{"formula": "monoclinic HfO2", "sg": "P21/c", "case": "vacancy of Hf next to interstitial H, charge -1, at a 3-fold site of O, C1 symmetry, local vibrational mode: the 3rd highest of 3, shared by the defect's O and H", "xc": "HSE06 at r2SCAN's lattice", "remark": "its lab check passed, but had no case like this; the structure may be metastable in r2SCAN; the structure changed as it relaxed", "vibrational frequency in the harmonic approximation [cm-1]": 905}
{"formula": "ZnGaInO₄", "sg": "P2/m, No. 10", "case": "oxygen–indium divacancy (VO–VIn), Ga and Zn ordered in rows, charge 0, spin 1/2, on the In site with 6 O at a mean 2.19 Å and the O site with 3 In and 1 Zn at a mean 2.12 Å, about Cs symmetry, nucleus: In with 6 O at 2.15 to 2.21 Å, 3.82 Å from the atom with the most spin", "xc": "r2SCAN on HSE06 geometries", "remark": "the isotropic part lacks core polarization", "¹¹⁵In isotropic hyperfine constant [MHz]": -1.10, "anisotropic ¹¹⁵In hyperfine interaction constant b (A∥ = a + 2b) [MHz]": 0.39}
{"formula": "GeH₄ adsorbed on Ru(0001)-(2×2)-O with 0.25 ML O in hcp hollows", "case": "coverage 0.99 per nm², reacted: split into GeH3 (on Ru) and H (on Ru), 1 Ge-H bond opened", "xc": "RPBE", "remark": "not checked against measurements", "ΔE_ads, reactive, from the gas phase (exothermic < 0) [eV]": -1.03}
{"formula": "splitting of MoO(OH)Br₂* into co-products MoOBr₂* and OH* on the (111) face of molybdenum", "xc": "harmonic transition-state theory on rev-vdW-DF2", "remark": "this method missed its lab check on barriers", "decadic logarithm of the forward rate coefficient in s⁻¹ at 200 °C": 9.8, "decadic logarithm of the forward rate coefficient in s⁻¹ at 300 °C": 10.3, "decadic logarithm of the forward rate coefficient in s⁻¹ at 400 °C": 10.7, "log10 of the reverse reaction rate per site in s⁻¹ at unit coverages and 300 °C": 7.7}
{"formula": "the gas-phase dissociative electron attachment e⁻ + TiH2Cl2 → TiHCl2⁻ + H", "xc": "B2GP-PLYP-D3(BJ)//ωB97X-D3(BJ)", "remark": "not checked against measurements", "0 K thermochemical limit for the reaction [eV]": 0.46}
{"formula": "B2 IrAl", "sg": "Pm-3m", "xc": "RPBE", "remark": "not checked against measurements", "Fermi surface area (both spin channels included) [Å⁻²]": 13.4, "Fermi velocity averaged over the Fermi surface [×10⁵ m/s]": 8.80, "density of states at the Fermi level [states/(eV atom)]": 0.209}
{"formula": "α-cristobalite SiO₂ cut along the (101) plane and hydroxylated to 4.9 Q³ Si–OH groups per nm²", "case": "etch step (*O)3SiF + H2S(g) → (*O)2SiF(SH) + *OH (H2S breaking the Si-O back bond), 1.63 nm² cell", "xc": "HSE06-D3(BJ)//r2SCAN+rVV10 with a ωB97M-V cluster correction", "remark": "not checked against measurements", "adsorption energy E_ads before reaction (negative = exothermic) [eV]": -0.49, "reaction energy from separated reactants to product [eV]": 1.15}
{"formula": "otherwise hydrogen-covered germanium (001)-(2×1) surface", "case": "reaction SiCl4(g) → SiCl3* + Cl* (dissociative adsorption) at the two atoms of one dimer (bare Ge and bare Ge), 2.56 nm² cell", "xc": "r2SCAN+rVV10", "ZPE shift of the forward reaction barrier, from the adsorbed state [eV]": -0.01, "ZPE contribution to the saddle-point energy relative to the separated reactants [eV]": 0.00, "change in zero-point energy on adsorption, before reaction [eV]": 0.01, "change in zero-point energy from the separated reactants to the product [eV]": 0.02}
{"formula": "tetragonal PbTiO3", "sg": "P4mm", "case": "interstitial C", "xc": "r2SCAN with HSE06 band edges", "remark": "a lower state may be missing; the host's gap is unsure", "E(+2/+4) - E_VBM [eV]": 2.01, "E_CBM - E(+2/+4) [eV]": 1.04, "E(0/+2) - E_VBM [eV]": 2.04, "E_CBM - E(0/+2) [eV]": 1.02, "E(-1/0) - E_VBM [eV]": 2.14, "E_CBM - E(-1/0) [eV]": 0.91}
{"formula": "surface reaction SiF₂I* → SiFI* + F* on the Si-terminated MnP-type RhSi(011) surface (axes b < a < c)", "xc": "rev-vdW-DF2", "remark": "not checked against measurements", "reaction energy with each species adsorbed separately [eV]": -0.39}
{"formula": "shorted MIM capacitor with a wurtzite Al₀.₆₇Sc₀.₃₃N(0001) dielectric and Pt(111) electrodes", "case": "8 cation planes thick, ordered alloy with zigzag chains of the rarer cation, fcc Pt strained to fit the film, abrupt single-domain model, with Al in place of all the outermost cations at its top interface, polarized away from the top interface", "xc": "HSE06 band edges on the r2SCAN+rVV10 line-up", "remark": "this method missed its lab check", "Φn (P pointing away from the interface) [eV]": 2.30, "electron Schottky barrier height with polarization pointing toward the interface [eV]": 2.52, "hole injection barrier at the electrode from which the polarization points away [eV]": 1.93, "Φp (P pointing toward the interface) [eV]": 1.70}
{"formula": "clean (100)-oriented TiN surface", "case": "reaction [C5H7O2]* + Hf(NMe2)4 → NMe2* + [C5H7O2]Hf(NMe2)3* (Hf(NMe2)4 = tetrakis(dimethylamido)hafnium) at a full inhibitor layer of acetylacetone (enol) (bound by Hacac → C5H7O2* + ½ H2; 3.4 per nm²), 1.78 nm² cell, gas at 10 Pa", "xc": "transition-state theory on optB88-vdW//r2SCAN+rVV10", "remark": "not checked against measurements; from a constrained structure, not a true saddle; its electronic state is in doubt; with estimated vibrations", "Arrhenius activation energy at 250 °C, relative to the adsorbed state [eV]": 3.68, "log10 of the forward rate constant from the adsorbed state (s⁻¹) at 250 °C": -27.7}